Relaxed structures from a DFT study of interstitial As in GaAl3P4 (P-43m)

They can include metastable forms and reference structures, such as a clean host or a free molecule. Learned potentials proposed many of the starting structures, and made any amorphous part.

A periodic cell (Al18AsGa6P24, charge -3), relaxed in r2SCAN:
49
Lattice="-5.4726 -5.4726 5.4726 -5.4726 5.4726 5.4726 -5.4726 0 -10.9453" pbc="T T T"
Al -8.177 -0.01 -8.195
P -6.796 1.481 -6.958
P -9.578 -1.364 -6.818
Ga -5.348 0.19 -5.644
Ga -10.941 0.015 -5.46
Al -8.17 2.733 -5.459
Al -8.264 -2.692 -5.284
P -9.831 -4.343 -4.364
P -6.654 -1.093 -4.315
P -12.255 -1.37 -4.084
P -9.558 1.365 -4.086
Al -10.733 -2.702 -2.782
Al -2.817 -0.011 -2.82
As -8.201 -2.802 -2.742
Al -5.685 -2.702 -2.695
Al -8.209 -0.128 -2.737
Al -13.606 -0.01 -2.653
Al -10.945 2.742 -2.715
P -4.167 -1.373 -1.392
P -6.862 1.366 -1.387
P -9.523 4.153 -1.437
P -12.381 1.482 -1.287
P -9.764 -1.103 -1.163
Al -8.155 -2.698 -0.189
Ga -5.479 0.015 -0.014
Al -8.251 2.735 -0.014
Ga -11.071 0.183 0.158
P -9.513 -3.992 1.283
P -6.843 -1.363 1.344
P -12.368 -1.321 1.432
P -4.079 1.336 1.357
P -6.853 3.998 1.431
P -9.626 1.476 1.478
Al -10.949 -2.731 2.714
Al -5.476 -2.743 2.737
Al -8.247 -0.012 2.723
Al -13.682 0.183 2.738
Al -5.477 2.637 2.741
P -6.898 -4.166 4.013
P -4.096 4 4.044
P -9.503 -1.464 4.131
P -6.876 1.332 4.121
P -12.064 1.128 4.368
Ga -5.624 5.278 5.296
Al -8.124 -2.787 5.49
Al -8.3 2.686 5.458
Ga -10.798 -0.196 5.652
P -6.92 4.011 6.817
P -9.527 1.307 6.935

A periodic cell (Al18AsGa6P24, charge -1), relaxed in r2SCAN with forces of up to 0.21 eV/Å left:
49
Lattice="-5.4726 -5.4726 5.4726 -5.4726 5.4726 5.4726 -5.4726 0 -10.9453" pbc="T T T"
P -6.818 1.379 -6.903
Al -8.28 -2.689 -5.492
Ga -5.469 0.044 -5.505
Al -8.187 2.694 -5.484
P -10.358 -3.722 -4.877
P -6.835 -1.297 -4.156
P -9.584 1.38 -4.106
As -8.732 -3.734 -3.231
Al -10.948 -2.688 -2.765
Al -2.812 -0.048 -2.825
Al -5.564 -2.751 -2.738
Al -8.216 0.01 -2.74
Al -13.691 0.05 -2.69
Al -10.977 2.693 -2.721
Al -5.422 2.69 -2.731
P -4.145 -1.391 -1.395
P -6.835 1.359 -1.368
P -9.617 -1.282 -1.331
P -12.347 1.38 -1.299
P -9.609 3.999 -1.301
Al -8.211 -2.734 -0.053
Ga -5.468 -0.015 -0.009
Al -8.215 2.67 0.041
Ga -10.939 0.05 0.059
P -9.567 -4.096 1.305
P -4.088 1.382 1.304
P -12.253 -1.455 1.362
P -6.859 -1.363 1.355
P -9.593 1.374 1.444
P -6.835 4.058 1.374
Al -8.215 -0.015 2.749
Al -2.728 0.049 2.669
Al -5.465 2.68 2.71
Al -5.499 -2.716 2.755
Al -13.454 -0.307 2.994
P -6.945 -4.164 3.975
P -4.099 -1.27 4.028
P -9.543 -1.395 4.122
P -6.854 1.368 4.1
P -4.078 4.025 4.053
P -12.187 1.282 4.254
Ga -5.635 5.254 5.279
Al -8.138 -2.742 5.464
Ga -5.477 0.013 5.464
Al -8.256 2.709 5.459
Ga -10.839 -0.049 5.586
P -6.887 4.035 6.838
P -6.885 -1.277 6.865
P -9.567 1.396 6.914

A periodic cell (Al18AsGa6P24, charge +1), relaxed in r2SCAN:
49
Lattice="-5.4726 -5.4726 5.4726 -5.4726 5.4726 5.4726 -5.4726 0 -10.9453" pbc="T T T"
As -6.05 0.597 -9.84
Al -8.291 -0.036 -8.095
P -6.914 1.389 -6.777
Ga -10.94 -0.002 -5.462
Ga -5.56 -0.019 -5.474
Al -8.243 -2.789 -5.441
Al -8.223 2.754 -5.37
P -4.179 1.374 -4.201
P -12.248 -1.41 -4.123
P -6.873 -1.415 -4.082
P -9.591 1.352 -4.076
P -12.367 3.96 -3.85
P -9.443 -4.039 -3.764
Al -2.828 -0.051 -2.958
Al -13.585 -0.007 -2.819
Al -8.209 -0.011 -2.729
Al -10.944 -2.653 -2.566
Al -10.893 2.637 -2.597
P -4.056 -1.355 -1.425
P -6.828 1.381 -1.421
P -9.562 -1.297 -1.284
P -12.337 1.306 -1.303
P -9.587 4.075 -1.286
Ga -5.456 0.016 -0.104
Al -8.196 -2.732 -0.001
Al -8.18 2.691 0.004
Ga -10.939 0.012 0.087
P -6.821 -1.289 1.27
P -4.049 1.277 1.291
P -6.783 4.079 1.306
P -12.31 -1.357 1.428
P -9.55 1.372 1.406
Al -5.41 -2.626 2.541
Al -5.435 2.636 2.599
Al -10.91 -2.734 2.734
Al -8.168 -0.005 2.734
Al -10.926 2.723 2.745
Al -13.598 -0.074 2.91
P -7.015 -3.928 3.611
P -9.5 -1.404 4.101
P -6.777 1.369 4.076
P -4.163 -1.435 4.156
P -12.247 1.373 4.162
Al -8.112 -2.817 5.45
Ga -10.85 -0.015 5.448
Al -8.14 2.762 5.402
P -9.483 1.388 6.796
P -9.455 -1.508 9.379
Ga -10.991 0.041 9.89

A periodic cell (Al18AsGa6P24, charge +3), relaxed in r2SCAN with forces of up to 0.14 eV/Å left:
49
Lattice="-5.4726 -5.4726 5.4726 -5.4726 5.4726 5.4726 -5.4726 0 -10.9453" pbc="T T T"
Al -8.175 -0.131 -8.199
P -9.541 -1.41 -6.781
P -6.79 1.366 -6.849
Al -8.082 -2.73 -5.474
Ga -10.867 0.029 -5.485
Ga -10.965 -5.394 -5.377
Ga -5.271 -0.067 -5.409
Al -8.171 2.739 -5.351
P -9.349 -4.219 -4.114
P -6.749 -1.354 -4.121
P -9.529 1.331 -4.07
P -12.246 4.07 -4.097
Al -13.615 -2.698 -2.757
As -10.661 -2.734 -2.773
Al -8.095 -0.004 -2.747
Al -2.669 -0.013 -2.726
Al -10.877 2.727 -2.72
P -15.018 -1.374 -1.37
P -4.032 -1.367 -1.373
P -12.238 1.354 -1.371
P -6.777 1.374 -1.364
P -9.49 4.083 -1.39
P -9.381 -1.374 -1.299
Ga -5.498 -0.089 -0.072
Al -8.07 -2.784 0.043
Ga -10.876 -0.028 -0.021
Al -8.155 2.718 0.005
P -12.213 -1.396 1.349
P -9.532 1.365 1.339
P -6.803 4.115 1.35
P -9.478 -4.1 1.383
P -6.802 -1.333 1.408
P -4.058 1.371 1.401
Al -10.896 -2.772 2.707
Al -8.203 0.015 2.724
Al -10.868 2.729 2.724
Al -5.464 -2.693 2.759
Al -13.516 -0.07 2.788
Al -5.577 2.728 2.752
P -9.608 -1.341 4.037
P -6.794 -4.095 4.119
P -6.84 1.34 4.14
P -12.224 1.37 4.099
Al -8.263 -2.711 5.314
Ga -10.894 0.009 5.474
Al -8.181 2.743 5.482
P -7.076 -1.219 6.733
P -9.617 1.458 6.831
Al -8.267 0.197 8.207

A periodic cell (Al18AsGa6P24, charge +5), relaxed in r2SCAN with forces of up to 0.13 eV/Å left:
49
Lattice="-5.4726 -5.4726 5.4726 -5.4726 5.4726 5.4726 -5.4726 0 -10.9453" pbc="T T T"
P -6.768 1.423 -6.882
P -9.517 -1.383 -6.838
Ga -10.798 0.11 -5.594
Al -8.101 -2.671 -5.48
Ga -5.28 -0.106 -5.35
Al -8.164 2.821 -5.316
P -9.473 -4.108 -4.107
P -12.228 -1.409 -4.061
P -6.767 -1.369 -4.089
P -9.525 1.351 -4.096
P -12.239 4.046 -4.129
Al -8.109 0.017 -2.777
Al -2.702 -0.011 -2.754
As -10.744 -2.722 -2.718
Al -13.637 0.156 -2.673
Al -10.874 2.743 -2.716
P -15.017 -1.36 -1.36
P -4.035 -1.37 -1.381
P -6.816 1.378 -1.366
P -9.517 4.103 -1.377
P -9.474 -1.347 -1.339
P -12.228 1.386 -1.327
Ga -5.539 -0.115 -0.125
Al -8.105 -2.805 0.022
Ga -10.907 0.019 0.042
Al -8.172 2.723 0.01
Ga -0.074 0.07 0.065
P -6.825 4.126 1.337
P -9.527 -4.073 1.384
P -6.796 -1.375 1.37
P -12.241 -1.323 1.414
P -9.509 1.349 1.361
P -4.073 1.371 1.369
Al -5.402 -2.737 2.694
Al -2.691 -0.132 2.662
Al -8.18 -0.031 2.715
Al -10.863 2.71 2.735
Al -5.619 2.739 2.732
Al -2.802 2.74 2.732
Al -10.896 -2.745 2.765
Al -13.58 0.002 2.831
P -6.759 -4.122 4.049
P -9.53 -1.36 4.114
P -6.85 1.332 4.114
P -12.216 1.372 4.118
Al -8.173 -2.8 5.32
Ga -10.89 -0.016 5.48
Al -8.187 2.727 5.457
P -9.52 1.355 6.822

A periodic cell (Al18AsGa6P24, charge -2, atomic moments summing to 0.5 μB), relaxed in r2SCAN with forces of up to 0.12 eV/Å left:
49
Lattice="-5.4726 -5.4726 5.4726 -5.4726 5.4726 5.4726 -5.4726 0 -10.9453" pbc="T T T"
Al -8.183 -0.013 -8.199
P -6.8 1.463 -6.944
P -9.581 -1.363 -6.823
Ga -5.36 0.199 -5.609
Al -8.171 2.738 -5.474
Al -8.264 -2.687 -5.313
P -9.806 -4.311 -4.332
P -6.676 -1.123 -4.29
P -12.263 -1.366 -4.086
P -9.571 1.387 -4.103
Al -10.775 -2.7 -2.77
Al -2.791 -0.012 -2.798
As -8.218 -2.793 -2.731
Al -5.653 -2.694 -2.702
Al -13.631 -0.01 -2.676
Al -8.21 -0.026 -2.739
Al -10.961 2.741 -2.717
P -4.157 -1.369 -1.389
P -6.849 1.385 -1.373
P -9.554 4.135 -1.405
P -12.392 1.474 -1.302
P -9.741 -1.127 -1.189
Al -8.161 -2.694 -0.155
Ga -5.471 0.01 -0.008
Al -8.248 2.735 0.002
Ga -11.055 0.2 0.128
P -9.503 -4.001 1.302
P -6.839 -1.362 1.348
P -12.337 -1.33 1.404
P -4.077 1.338 1.356
P -6.851 4.004 1.43
P -9.622 1.466 1.471
Al -10.934 -2.731 2.716
Al -5.475 -2.748 2.736
Al -8.238 -0.011 2.725
Al -13.689 0.093 2.742
Al -5.476 2.636 2.736
P -6.866 -4.17 4.045
P -4.096 4.001 4.041
P -9.493 -1.467 4.121
P -6.873 1.338 4.117
P -12.087 1.162 4.332
Ga -5.595 5.257 5.331
Al -8.122 -2.79 5.492
Ga -5.476 0.01 5.477
Al -8.299 2.683 5.454
Ga -10.821 -0.216 5.608
P -6.924 4.009 6.822
P -9.557 1.303 6.899

A periodic cell (Al18AsGa6P24, atomic moments summing to 0.5 μB), relaxed in r2SCAN with forces of up to 0.14 eV/Å left:
49
Lattice="-5.4726 -5.4726 5.4726 -5.4726 5.4726 5.4726 -5.4726 0 -10.9453" pbc="T T T"
P -6.832 1.37 -6.89
Al -8.229 -2.619 -5.563
Ga -5.463 0.03 -5.502
Al -8.203 2.7 -5.477
P -10.295 -3.712 -4.834
P -6.827 -1.322 -4.135
P -9.585 1.363 -4.108
As -8.735 -3.725 -3.232
Al -2.804 -0.051 -2.816
Al -5.52 -2.76 -2.721
Al -11.023 -2.623 -2.73
Al -13.702 0.044 -2.696
Al -8.215 0.004 -2.739
Al -10.964 2.699 -2.735
Al -5.43 2.686 -2.734
P -4.132 -1.389 -1.384
P -6.839 1.355 -1.371
P -9.604 -1.311 -1.333
P -12.334 1.372 -1.319
P -9.608 4.003 -1.304
Al -8.197 -2.745 -0.023
Ga -5.473 -0.017 -0.013
Al -8.209 2.672 0.04
Ga -10.94 0.038 0.057
P -9.57 -4.107 1.316
P -4.104 1.378 1.308
P -12.258 -1.45 1.356
P -6.858 -1.361 1.357
P -9.585 1.363 1.431
P -6.836 4.06 1.374
Al -5.508 -2.728 2.737
Al -2.738 0.049 2.662
Al -5.472 2.687 2.713
Al -8.214 -0.018 2.75
Al -13.432 -0.32 3.014
P -6.94 -4.16 3.987
P -4.122 -1.27 4.013
P -9.558 -1.392 4.109
P -6.858 1.369 4.098
P -4.083 4.036 4.061
P -12.182 1.28 4.256
Ga -5.637 5.266 5.284
Al -8.182 -2.751 5.445
Ga -5.487 0.018 5.459
Al -8.247 2.711 5.463
Ga -10.837 -0.056 5.588
P -6.911 -1.286 6.834
P -6.88 4.049 6.841
P -9.565 1.393 6.906

A periodic cell (Al18AsGa6P24, charge +2, atomic moments summing to 0.6 μB), relaxed in r2SCAN:
49
Lattice="-5.4726 -5.4726 5.4726 -5.4726 5.4726 5.4726 -5.4726 0 -10.9453" pbc="T T T"
As -6.16 0.708 -9.815
Al -8.314 -0.032 -8.088
P -6.872 1.367 -6.799
Al -8.209 -2.754 -5.468
Ga -10.938 0.019 -5.47
Ga -5.512 -0.032 -5.47
Al -8.18 2.725 -5.371
P -4.153 1.372 -4.166
P -12.24 -1.397 -4.126
P -6.86 -1.402 -4.087
P -9.573 1.35 -4.087
P -9.466 -4.049 -3.864
P -12.36 3.999 -3.921
Al -2.831 -0.076 -2.909
Al -13.57 0.016 -2.828
Al -8.193 -0.005 -2.729
Al -10.923 -2.629 -2.575
Al -10.872 2.667 -2.637
P -4.089 -1.371 -1.411
P -6.825 1.378 -1.4
P -9.537 -1.302 -1.289
P -12.318 1.333 -1.331
P -9.569 4.074 -1.305
Ga -5.474 -0.007 -0.082
Al -8.196 -2.748 0.002
Al -8.181 2.695 0.01
Ga -10.921 0.024 0.062
P -6.838 -1.327 1.307
P -4.069 1.276 1.303
P -6.79 4.086 1.326
P -12.287 -1.358 1.402
P -9.547 1.372 1.402
Al -5.409 -2.648 2.58
Al -5.459 2.629 2.609
Al -10.914 -2.737 2.743
Al -8.186 -0.01 2.74
Al -10.936 2.715 2.733
Al -13.613 -0.085 2.859
P -6.985 -3.972 3.741
P -9.529 -1.389 4.109
P -12.279 1.369 4.129
P -6.798 1.369 4.082
P -4.162 -1.43 4.158
Ga -10.892 -0.001 5.445
Al -8.183 2.749 5.392
Al -8.175 -2.761 5.486
P -9.507 1.38 6.805
P -9.397 -1.548 9.363
Ga -10.925 -0.048 9.913

A periodic cell (Al18AsGa6P24, charge +4, atomic moments summing to 0.5 μB), relaxed in r2SCAN:
49
Lattice="-5.4726 -5.4726 5.4726 -5.4726 5.4726 5.4726 -5.4726 0 -10.9453" pbc="T T T"
P -9.538 -1.41 -6.822
P -6.835 1.369 -6.843
Al -8.094 -2.694 -5.484
Ga -10.81 0.074 -5.547
Ga -11.001 -5.395 -5.397
Ga -5.296 -0.078 -5.393
Al -8.173 2.778 -5.325
P -9.424 -4.148 -4.136
P -12.307 -1.369 -4.097
P -6.763 -1.358 -4.103
P -9.533 1.35 -4.072
P -12.248 4.061 -4.116
Al -8.097 0.022 -2.763
Al -2.701 -0.012 -2.752
As -10.723 -2.727 -2.722
Al -13.654 0.153 -2.701
Al -10.882 2.743 -2.714
P -15.014 -1.366 -1.363
P -4.037 -1.371 -1.379
P -6.788 1.388 -1.369
P -9.507 4.101 -1.385
P -9.425 -1.321 -1.317
P -12.229 1.376 -1.343
Ga -5.52 -0.1 -0.107
Al -8.101 -2.783 0.025
Ga -10.885 0.015 0.024
Al -8.164 2.727 0.001
P -6.817 4.123 1.341
P -9.516 -4.082 1.374
P -6.788 -1.363 1.381
P -12.228 -1.348 1.382
P -9.509 1.366 1.362
P -4.072 1.37 1.377
Al -10.886 -2.742 2.741
Al -5.424 -2.738 2.715
Al -2.713 -0.138 2.704
Al -8.178 -0.012 2.719
Al -10.871 2.721 2.731
Al -5.602 2.736 2.74
Al -2.766 2.734 2.736
Al -13.564 -0.019 2.798
P -6.779 -4.121 4.068
P -9.545 -1.35 4.091
P -6.837 1.332 4.13
P -12.23 1.375 4.109
Al -8.189 -2.764 5.328
Ga -10.895 -0.006 5.47
Al -8.184 2.732 5.467
P -9.545 1.377 6.823

A periodic cell (Al18AsGa6P24, charge +3), relaxed in r2SCAN with forces of up to 0.22 eV/Å left:
49
Lattice="-5.4726 -5.4726 5.4726 -5.4726 5.4726 5.4726 -5.4726 0 -10.9453" pbc="T T T"
Al -8.224 -0.019 -8.156
P -9.589 -1.339 -6.767
P -6.877 1.376 -6.819
Ga -5.588 -0.085 -5.542
Al -8.259 2.723 -5.454
Al -8.232 -2.748 -5.447
Ga -10.978 0.011 -5.426
Ga -10.876 5.381 -5.364
P -9.607 -4.098 -4.078
P -12.325 -1.352 -4.051
P -6.887 -1.361 -4.074
P -9.617 1.377 -4.085
P -4.134 1.361 -4.073
Al -10.982 -2.752 -2.713
Al -5.526 -2.728 -2.736
Al -2.795 -0.141 -2.707
Al -13.696 -0.004 -2.689
Al -8.281 -0.012 -2.74
Al -10.982 2.725 -2.717
Al -5.669 2.709 -2.747
P -6.889 -4.1 -1.376
P -9.654 -1.343 -1.371
P -9.606 4.099 -1.366
P -4.166 -1.419 -1.318
P -6.935 1.332 -1.337
P -12.354 1.381 -1.349
Al -8.292 -2.729 -0.123
Ga -5.423 0.095 -0.056
Ga -11.004 0.012 0.005
Al -8.274 2.741 0.004
P -6.892 -1.384 1.407
P -1.411 -1.362 1.401
P -12.379 -1.349 1.351
P -4.142 1.344 1.444
P -9.648 1.399 1.357
P -6.878 4.066 1.378
P -8.174 -2.734 2.717
Al -13.733 -0.017 2.743
Al -8.236 0.18 2.739
Al -5.345 -2.727 2.796
Al -5.502 2.747 2.775
P -6.893 -4.107 4.108
As -9.638 -1.335 4.145
P -4.128 4.099 4.109
P -6.848 1.396 4.152
Al -8.218 2.744 5.507
Al -8.222 -2.749 5.65
Ga -11.111 0.141 5.621
P -9.574 1.364 6.867

A periodic cell (Al18AsGa6P24, charge +3), relaxed in r2SCAN with forces of up to 0.13 eV/Å left:
49
Lattice="-5.4726 -5.4726 5.4726 -5.4726 5.4726 5.4726 -5.4726 0 -10.9453" pbc="T T T"
P -6.819 -1.288 -9.551
Al -5.523 0.129 -8.156
P -7.017 1.135 -6.686
Al -8.181 -2.58 -5.489
Al -8.191 2.865 -5.47
Ga -5.474 -0.012 -5.248
P -9.578 -4.038 -4.084
P -9.525 1.457 -4.146
P -6.85 -1.369 -3.992
Al -8.118 0.181 -2.758
Al -5.431 -2.697 -2.67
As -10.934 -2.401 -2.681
Al -13.678 0.133 -2.728
Al -2.747 0.067 -2.746
Al -10.93 2.683 -2.737
P -15.001 -1.299 -1.407
P -4.097 -1.272 -1.358
P -9.458 -1.116 -1.352
P -6.784 1.506 -1.372
P -9.576 4.19 -1.391
P -6.806 -4.032 -1.324
P -12.327 1.451 -1.32
Al -8.191 -2.645 -0.014
Ga -10.917 0.14 0.035
Ga -5.469 0.087 -0.004
Al -8.131 2.783 0.051
P -12.245 -1.299 1.34
P -9.558 -4.004 1.363
P -6.844 -1.271 1.351
P -9.545 1.473 1.386
P -4.106 1.454 1.373
P -6.829 4.207 1.37
Al -5.535 -2.695 2.695
Al -13.521 0.072 2.748
Al -8.179 0.086 2.74
Al -5.473 2.828 2.715
Al -10.872 -2.624 2.76
Al -2.955 -0.031 2.753
P -6.884 -4.022 4.088
P -4.219 -1.389 4.13
P -9.52 -1.267 4.129
P -6.831 1.492 4.087
Ga -5.482 -5.401 5.307
Ga -5.44 0.157 5.408
Al -8.253 2.782 5.426
Al -8.188 -2.66 5.5
Ga -10.909 0.061 5.487
P -6.818 -1.156 6.779
P -9.568 1.461 6.845

A periodic cell (Al18AsGa6P24, charge +3, atomic moments summing to 1 μB), relaxed in r2SCAN with forces of up to 0.11 eV/Å left:
49
Lattice="-5.4726 -5.4726 5.4726 -5.4726 5.4726 5.4726 -5.4726 0 -10.9453" pbc="T T T"
P -6.83 -1.278 -9.525
Al -5.467 0.163 -8.195
P -6.872 1.345 -6.807
Al -8.183 -2.6 -5.484
Al -8.201 2.851 -5.455
Ga -5.512 0.05 -5.282
P -9.468 -4.212 -4.182
P -9.539 1.435 -4.14
P -6.87 -1.341 -4.014
As -10.672 -2.255 -2.978
Al -5.442 -2.668 -2.683
Al -13.711 0.136 -2.693
Al -8.162 0.145 -2.724
Al -2.739 0.062 -2.725
Al -10.925 2.692 -2.736
P -6.812 1.486 -1.354
P -9.597 4.197 -1.373
P -6.81 -4.024 -1.33
P -4.106 -1.267 -1.344
P -9.515 -1.148 -1.288
P -12.321 1.449 -1.326
Al -8.203 -2.678 0.014
Ga -5.492 0.073 0.011
Ga -10.959 0.135 0.067
Al -8.15 2.785 0.06
P -9.557 -4.027 1.39
P -12.237 -1.345 1.361
P -6.867 -1.279 1.369
P -4.12 1.438 1.368
P -9.567 1.475 1.395
P -6.835 4.206 1.373
Al -5.518 -2.662 2.719
Al -5.488 2.806 2.7
Al -10.877 -2.659 2.781
Al -13.49 0.01 2.776
Al -2.906 0.045 2.79
Al -8.206 0.086 2.752
P -6.864 -4.02 4.103
P -9.537 -1.278 4.141
P -6.854 1.496 4.091
P -4.184 -1.342 4.151
Ga -5.485 0.147 5.425
Al -8.267 2.787 5.444
Al -8.209 -2.68 5.501
Ga -10.918 0.07 5.496
P -6.891 -1.154 6.801
P -9.582 1.468 6.864
P -9.544 -1.343 9.529
Ga -10.968 0.008 10.765

A periodic cell (Al18AsGa6P24, charge +2, atomic moments summing to 0.5 μB), relaxed in r2SCAN with forces of up to 0.13 eV/Å left:
49
Lattice="-5.4726 -5.4726 5.4726 -5.4726 5.4726 5.4726 -5.4726 0 -10.9453" pbc="T T T"
P -9.577 -1.32 -6.822
P -6.869 1.392 -6.807
Al -8.245 -2.631 -5.387
Ga -5.482 0.069 -5.434
Al -8.314 2.668 -5.44
P -9.566 -4.108 -4.139
P -6.859 -1.274 -4.057
P -9.657 1.359 -4.057
Al -11.012 -2.835 -2.827
Al -10.946 2.868 -2.777
Al -8.234 0.078 -2.688
Al -2.723 0.069 -2.671
Al -5.443 2.721 -2.651
Al -5.525 -2.559 -2.629
P -9.52 -1.592 -1.491
P -6.79 -4.063 -1.34
P -15.033 -1.346 -1.33
P -4.082 -1.288 -1.297
P -6.846 1.409 -1.278
P -12.339 1.473 -1.321
P -9.563 4.207 -1.334
As -10.022 1.255 -0.583
Ga -11.287 -0.758 -0.209
Al -8.168 -2.773 0.074
Ga -5.454 0.049 0.071
Al -8.025 3.003 0.061
P -9.58 -4.08 1.421
P -6.842 -1.334 1.383
P -1.375 -1.273 1.37
P -4.105 1.431 1.4
P -12.476 -1.509 1.528
P -6.726 4.27 1.463
P -9.417 1.703 1.566
Al -5.471 -2.688 2.77
Al -8.165 0.019 2.773
Al -2.759 0.049 2.751
Al -13.687 0.117 2.776
Al -5.453 2.777 2.772
P -6.835 -4.034 4.136
P -9.573 -1.31 4.115
P -6.84 1.423 4.13
Ga -5.477 -5.438 5.446
Al -8.225 -2.696 5.487
Ga -5.507 0.011 5.48
Ga -10.856 0.089 5.514
Al -8.185 2.795 5.509
P -6.849 -1.356 6.849
P -9.516 1.445 6.909
Al -8.208 -0.027 8.21

A periodic cell (Al18AsGa6P24, charge +2, atomic moments summing to 0.5 μB), relaxed in r2SCAN with forces of up to 0.12 eV/Å left:
49
Lattice="-5.4726 -5.4726 5.4726 -5.4726 5.4726 5.4726 -5.4726 0 -10.9453" pbc="T T T"
Ga -5.462 0.004 -10.888
P -6.818 -1.348 -9.504
Al -8.203 -0.009 -8.148
P -9.58 -1.393 -6.825
P -6.848 1.359 -6.807
Ga -5.488 -0.014 -5.457
Al -8.216 -2.75 -5.434
Ga -10.897 -0.057 -5.42
Al -8.199 2.709 -5.444
P -9.577 -4.105 -4.07
P -12.326 -1.37 -4.088
P -6.838 -1.387 -4.084
P -9.572 1.361 -4.07
P -4.13 1.354 -4.068
Al -10.979 -2.77 -2.73
Al -5.508 -2.724 -2.669
Al -13.626 0.039 -2.714
Al -8.235 -0.048 -2.73
Al -2.733 0.017 -2.709
Al -5.573 2.622 -2.68
Al -10.919 2.735 -2.695
P -9.593 -1.423 -1.379
P -4.089 -1.376 -1.363
P -14.941 -1.27 -1.285
P -6.909 1.286 -1.32
P -12.28 1.388 -1.319
P -9.569 4.108 -1.336
Al -8.267 -2.867 -0.08
Ga -11.009 -0.122 -0.054
Ga -5.446 -0.013 -0.018
Al -8.177 2.774 0.003
P -6.815 -1.574 1.263
P -12.317 -1.412 1.414
P -4.11 1.346 1.432
P -9.613 1.36 1.403
P -6.815 4.157 1.4
As -7.236 1.135 2.194
Al -8.75 -0.751 2.354
Al -13.7 -0.03 2.732
Al -5.465 -2.801 2.803
Al -5.304 2.928 2.785
P -12.315 1.313 4.075
P -6.842 -4.135 4.154
P -9.713 -1.531 4.237
P -6.656 1.626 4.325
Al -8.186 -2.793 5.53
Ga -10.955 0.056 5.493
Al -8.249 2.833 5.579
P -9.559 1.366 6.862

A periodic cell (Al18AsGa6P24, charge +1), relaxed in r2SCAN with forces of up to 0.17 eV/Å left:
49
Lattice="-5.4726 -5.4726 5.4726 -5.4726 5.4726 5.4726 -5.4726 0 -10.9453" pbc="T T T"
Ga -5.494 -0.02 -10.887
P -6.908 1.36 -6.853
P -9.566 -1.427 -6.831
P -9.584 4.129 -6.768
Al -8.207 -2.781 -5.451
Ga -5.594 -0.019 -5.476
Al -8.234 2.712 -5.45
Ga -10.867 -0.029 -5.445
P -9.596 -4.124 -4.092
P -6.837 -1.436 -4.075
P -12.253 -1.347 -4.071
P -9.532 1.322 -4.051
P -4.224 1.272 -4.047
Al -10.946 -2.777 -2.723
Al -8.147 -0.062 -2.654
Al -13.663 -0.048 -2.694
Al -2.783 -0.012 -2.684
Al -10.949 2.7 -2.735
P -3.952 -1.722 -1.462
P -7.065 1.797 -1.541
P -9.558 -1.449 -1.353
P -12.315 1.359 -1.377
P -9.692 4.164 -1.378
As -6.028 -1.137 -0.609
Ga -10.941 -0.039 -0.093
Al -8.308 -2.93 0.024
Ga -5.55 1.026 -0.023
Al -8.365 2.897 0.041
P -12.33 -1.318 1.285
P -9.542 1.274 1.275
P -6.877 4.11 1.413
P -6.92 -1.688 1.492
P -3.996 1.573 1.497
Al -10.928 -2.592 2.627
Al -13.721 -0.051 2.716
Al -2.752 -0.069 2.74
Al -8.158 -0.007 2.697
Al -10.946 2.538 2.651
Al -5.418 -2.89 2.826
Al -5.492 2.822 2.839
P -9.536 -1.359 4.079
P -12.339 1.256 4.097
P -6.766 1.293 4.102
P -6.881 -4.154 4.173
Al -8.125 -2.643 5.476
Ga -10.951 -0.047 5.476
Al -8.124 2.562 5.545
P -6.857 4.054 6.847
P -9.566 1.269 6.87

A periodic cell (Al18AsGa6P24, atomic moments summing to 0.5 μB), relaxed in r2SCAN with forces of up to 0.14 eV/Å left:
49
Lattice="-5.4726 -5.4726 5.4726 -5.4726 5.4726 5.4726 -5.4726 0 -10.9453" pbc="T T T"
Al -8.194 -0.026 -8.193
P -6.859 1.402 -6.852
P -9.558 4.065 -6.8
Ga -5.48 0.056 -5.527
Al -8.236 -2.713 -5.447
Ga -10.927 -0.042 -5.415
Al -8.192 2.737 -5.42
P -9.676 -4.106 -4.165
P -6.837 -1.268 -4.173
P -12.32 -1.385 -4.079
P -9.577 1.367 -4.075
P -4.146 1.399 -4.088
P -12.314 4.08 -4.098
Al -5.341 -2.568 -2.87
Al -2.716 -0.006 -2.769
Al -10.956 -2.723 -2.724
Al -13.642 -0.03 -2.659
Al -8.214 0.008 -2.711
Al -10.981 2.703 -2.716
Al -5.503 2.741 -2.69
P -7.272 -3.434 -1.996
P -9.613 4.067 -1.369
P -9.681 -1.271 -1.343
P -4.061 -1.347 -1.348
P -12.345 1.394 -1.314
P -6.845 1.364 -1.337
Al -8.326 -2.624 0.006
Ga -5.465 -0.007 0.008
Ga -11 0.062 0.05
Al -8.184 2.739 0.031
P -6.828 -1.393 1.358
P -12.322 -1.337 1.426
P -4.077 1.324 1.385
P -9.547 1.353 1.391
P -6.779 3.916 1.563
Al -5.466 -2.759 2.743
Al -13.804 0.01 2.67
Al -8.172 -0.023 2.754
Al -5.407 2.591 2.869
P -6.824 -4.148 4.073
P -9.463 -1.477 4.107
P -4.115 -1.371 4.108
P -6.831 1.286 4.181
As -12.656 0.418 5.03
Ga -5.507 5.432 5.436
Al -8.14 -2.818 5.496
Al -8.189 2.71 5.48
Ga -10.585 -0.313 5.764
P -9.483 1.359 6.931
